Computed values

| compound | space group | system | functional | remark | result | observed |
|---|---|---|---|---|---|---|
| TiWP2 | P-3m1 | neutral Ti interstitial, 36-atom cell | r²SCAN+SOC | - | density of electronic states g(E) within roughly 0.4 eV on either side of the Fermi level 0.444 states/eV per atom | - |
| orthorhombic PdAu | Pmma | neutral Pd vacancy, 32-atom supercell, Au-rich conditions | r²SCAN | - | defect formation energy 0.7 eV | - |
| tetragonal UCuPO (100) surface | P4/nmm | 5.6 Å thick film | rVV10 | - | magnetization M 0.5 μ_B/atom | - |
| monoclinic Ca2Mg25Sc18Ru9 | Pm | dopants on mutually distant sites | PBEsol | - | density of electronic states g(E) within roughly 0.4 eV on either side of the Fermi level 0.478 states/eV per atom; pairwise interaction energy ΔE_int (positive = repulsive) 0.198 eV | - |
| tetragonal AgCuSb | P4/nmm | - | r²SCAN | - | mean atomic volume 19 Å^3/atom | - |
| tetragonal Y2Sc3InN6 | P4mm | Cd-for-In substitution, substituted fraction x = 1/4 | HSE06 | - | calculated largest gap near EF 1.113 eV; calculated gap between the highest occupied and lowest unoccupied levels 0.000 eV | - |
| cubic Ti6Rh7Al16 | Fm-3m | - | vdW-DF-cx | doubtful: it includes the strain energy of another functional's geometry | formation energy per atom -0.7 eV atom⁻¹ | - |
| rhombohedral HgAsP (11-20) surface | R3m | 7.0 Å thick film | PBEsol | doubtful: the gap is so narrow that the bands may be crossed or inverted | calculated minimum direct band gap 0.396 eV | - |
| orthorhombic La2OS2 (010) surface | Cmc21 | 7.6 Å thick film | r²SCAN | - | electron affinity (EA) 2.5 eV | - |
| monoclinic Ga3AlN4 (010) surface | Cm | 7.9 Å thick film | r²SCAN+D3(BJ) | - | valence band maximum below the vacuum level 5.9 eV | - |
| TiAl | R-3m | - | LDA | doubtful: it includes the strain energy of another functional's geometry | formation energy per atom -0.1 eV atom⁻¹ | TiAl (P4/mmm): formation enthalpy -75 kJ/mol, or -0.389 eV/atom (298 K) |
| rhombohedral BaPd2Al | R-3m | neutral Ba vacancy, 52-atom host supercell | MS0 | - | density of electronic states g(E) within roughly 0.4 eV on either side of the Fermi level 0.446 states/eV per atom | - |
| monoclinic BaTiS4 (001) surface | C2/c | 5.6 Å thick film | HSE06 | - | valence band maximum below the vacuum level 5.7 eV | - |
| orthorhombic V2WSi6 | C222 | - | MACE-MPA-0 (machine-learned potential) | - | GH 166.4 GPa; Young's modulus E in the Hill approximation 410.3 GPa; Poisson's ratio from the Hill-averaged bulk and shear moduli 0.233; longitudinal acoustic velocity (polycrystalline average) 8.575 km s⁻¹; polycrystalline shear wave velocity 5.062 km s⁻¹; θD from elastic constants 711.9 K | - |
| tetragonal Rb2CrH5 | P4/mmm | Co-for-Cr substitution, substituted fraction x = 1/4 | MACE-MPA-0 (machine-learned potential) | not the ground state | substitutional energy -0.1 eV | - |
| rhombohedral Sc4PtNi3 | R-3m | - | HSE12s | - | calculated energy gap 0.0 eV | - |
| orthorhombic Ba2ZnAl2 (010) surface | Immm | 10.3 Å thick film | HSE06 | - | density of electronic states g(E) within roughly 0.2 eV on either side of the Fermi level 0.720 states/eV per atom | - |
| trigonal Ta2NbV2N5 | P3m1 | Ti-for-vanadium substitution (site 1 of 2), substituted fraction x = 1/8 | HSE06 | - | density of electronic states g(E) within roughly 0.4 eV on either side of the Fermi level 0.177 states/eV per atom | - |
| tetragonal V3W3N4 | P4mm | neutral N vacancy (site 1 of 4), 40-atom cell, chemical potentials of the pure elements | r²SCAN | - | defect formation energy 2.1 eV | - |
| tetragonal CsRbOsO4 | I-4 | - | MACE-MPA-0 (machine-learned potential) | - | GH 3.16 GPa; Young's modulus E in the Hill approximation 8.95 GPa; maximum phonon frequency at Γ (simulation cell) 851.8 cm^-1; Rb2OsO4–Cs2OsO4 mixing energy (I-42m endmembers as reference) 0.342 meV per atom; Poisson's ratio from the Hill-averaged bulk and shear moduli 0.417; longitudinal acoustic velocity (polycrystalline average) 2.338 km s⁻¹ | - |
| monoclinic Ca3Hg2As4 | C2/m | - | r²SCAN | - | unit-cell edge length a 15.77 angstrom; unit-cell parameter b 4.392 angstrom; cell length c 6.784 angstrom; theoretical density 6.300 g cm⁻³; nearest-neighbor distance averaged over all atoms 2.762 angstrom; angle between the a and c axes of the conventional cell 112.9 ° | - |
| tetragonal Nb3Au2 | I4/mmm | Bi-for-Nb substitution (next to 5 Au and 9 Nb), substituted fraction x = 1/15 | r²SCAN | - | density of electronic states g(E) within roughly 0.4 eV on either side of the Fermi level 0.634 states/eV per atom | - |
| Mg2La8In | C2/m | (001) surface, 7.6 Å film | r²SCAN | - | density of electronic states g(E) within roughly 0.2 eV on either side of the Fermi level 1.203 states/eV per atom | - |
| rhombohedral KErTe2 | R-3m | - | PBEsol | - | magnetization M 0.7 μ_B/atom | - |